First-principles data

[GAM] Pb2AsI (R3m), neutral interstitial hydrogen, 28-atom cell, from the pure elements (remark: doubtful: it includes the strain energy of another functional's geometry): formation enthalpy = 0.7 eV
[r2SCAN] ScPt5P (P4/mmm), neutral Pt-on-Sc antisite, 28-atom cell, from the pure elements: formation enthalpy = 5.4 eV